First-principles data

Task: estimate the ωB97M-V//ωB97X-D3(BJ) result for the gas-phase dissociation TiCl2(NH2)2⁺ → TiCl(NH2)2 + Cl⁺ (remark: not checked against measurements).
Answer: dissociation energy at 0 K 7.85 eV

Q: What does HSE06 give for Ge on Ga's site in zinc-blende GaP (F-43m) (charge +1)?
A: The on-site force constant of Ge (in any direction) is 13.8 eV/Å².

Task: estimate the PBE0-D3(BJ)//ωB97X-D3(BJ) result for the gas-phase ion-pair formation e⁻ + PhCF3 → Ph⁺ + CF3⁻ + e⁻ (parent molecule: trifluoromethylbenzene) (remark: not checked against measurements).
Answer: thermochemical threshold energy at 0 K 11.28 eV

Q: What does a mean-field microkinetic model on r2SCAN+rVV10//rev-vdW-DF2 (worse than guessing on published processes) give for thermal ALD of Co on Co(0001) from CoCl2, then O2, then NH3 (doses: 10 Pa for 2 s then 100 Pa for 10 s then 100 Pa for 10 s, with 5 s purges) (remark: this model missed its lab check; growth may be false or begin too cold, as the functionals may put it too far downhill; self-limited growth)?
A: The net Co growth per cycle (300 °C) is 1.4 atoms/nm² and the net Co growth per cycle (400 °C) is 3.7 atoms/nm².

Q: What does r2SCAN+rVV10 give for the band of the Si-O stretch of OH bonded to Si (mixed with the bend of OH bonded to Si; motion of the slab's own bonds; the lower in wavenumber of 2 such; one mode per cell) at the reacting site after the step Hf-O-H* + ZrCl4 → Hf-O-ZrCl3* + HCl (earlier: HfCl4 binds at O-H and loses Cl as HCl, then H2O replaces the grafted group's Cl with OH, releasing HCl (three times)) on Q³ α-cristobalite SiO2(101) surface (4.9 SiOH nm⁻²) (1.6 nm² surface cell) (remark: the product may have lower forms)?
A: The mean length of the stretching bonds is 1.628 Å, the Cartesian force constant between the bond's two atoms (along the bond) is 26.3 eV/Å² and the share of the named motion in the band is 47 %.

Q: What does rev-vdW-DF2 give for the band of the antisymmetric Ge-H stretch of GeH3 bonded to Si (one mode per cell) at the reacting site after the step GeH4(g) → GeH3* + H* (at the two atoms of one dimer (bare Si and bare Si)) on clean Si0.25Ge0.75(001)-2×1 (2.5 nm² surface cell) (remark: the product may have lower forms)?
A: The harmonic wavenumber is 2060 cm-1.

Q: What does ωB97X-D3(BJ) give for an intermediate of the gas-phase ligand exchange Rh(acac)(cod) + AlH3 → RhH(cod) + AlH2(acac) (singlet, with both the old and the new bonds; acac: acetylacetonate, cod: 1,5-cyclooctadiene)?
A: The entropy at 298 K and 1 bar relative to the separated reactants is -146.4 J/(mol K), the Rh-Al distance (additional bond between the two reactants) is 2.62 Å, the Rh-Al Mayer bond order (additional bond between the two reactants) is 0.40 and the total Hirshfeld charge on the first reactant's atoms is 0.18 e.

Q: What does r2SCAN+rVV10 give for the reaction Hf(NEtMe)4 → Hf(NEtMe)3* + NEtMe* (Hf(NEtMe)4 = tetrakis(ethylmethylamido)hafnium) at a full inhibitor layer of butanal (bound by butanal → C4H7O* + ½ H2; 3.8 per nm²), less one molecule per cell, on clean ruthenium (0001) surface (surface cell area 1.57 nm²) (remark: not checked against measurements)?
A: The transition-state energy (relative to the separated reactants) is 0.24 eV, the activation barrier (from the adsorbed state) is 1.45 eV, the shift of the transition-state energy by the inhibitor (inhibited less uninhibited surface, each at its best site) is 3.32 eV and the reaction energy (from the separated reactants to the adsorbed products) is -1.28 eV.